Crystal; System; Functional; Remark; Adsorbate binding energy Eb (more negative = stronger binding) [eV]
SiMe3(NMe2) adsorbed on α-quartz SiO2(0001) with 9.7 geminal silanols per nm²; molecular adsorbate, areal density 0.70 nm⁻²; r2SCAN+rVV10 in VASP; this method missed its lab check; -0.82